crystal & space group & method & result & measured \\
\hline
H₅P₃O₁₀ & P1 & r2SCAN & density ρ 2.31 g/cm³; atomization energy per atom 4.53 eV atom⁻¹ & - \\
LaCo₂Sb₂ & P4/nmm & PBE & density ρ 8.26 g/cm³; formation energy with respect to competing phases 41 meV per atom; atomization energy per atom 4.46 eV atom⁻¹; density of states at the Fermi energy 0.68 per eV per atom & - \\
Rb₂AgAuTe₂ & P2/m & r2SCAN & density ρ 5.42 g/cm³; formation energy with respect to competing phases -7 meV per atom; atomization energy per atom 2.82 eV atom⁻¹ & - \\
SO2 & Aea2 & r²SCAN+rVV10 & density ρ 2.09 g/cm³; formation energy with respect to competing phases -32 meV per atom; atomization energy per atom 3.99 eV atom⁻¹ & SO2 (phase not stated): density = 1.928 g/cm³ (82 K) \\
Na₂FeCuAs₂ & Ibam & r2SCAN & density ρ 4.65 g/cm³; formation energy with respect to competing phases -36 meV per atom; atomization energy per atom 3.16 eV atom⁻¹; density of states at the Fermi energy 0.03 per eV per atom & - \\
VNiSb & F-43m & r2SCAN & density ρ 7.61 g/cm³; formation energy with respect to competing phases 36 meV per atom; atomization energy per atom 4.18 eV atom⁻¹; density of states at the Fermi energy 0.59 per eV per atom & - \\
tetragonal Na₃PS₄ & P4̄2₁c & r²SCAN+rVV10 & density ρ 2.28 g/cm³; formation energy with respect to competing phases -51 meV per atom; atomization energy per atom 3.47 eV atom⁻¹ & Na3PS4 (cubic, I-43m): density = 2.2 g/cm³ (approximate value) \\
Be₂SiO₄ & I4̄ & PBE & density ρ 2.98 g/cm³; atomization energy per atom 6.16 eV atom⁻¹ & Be2SiO4 (phenacite, R-3): density = 2.99 g/cm³ (theoretical density) \\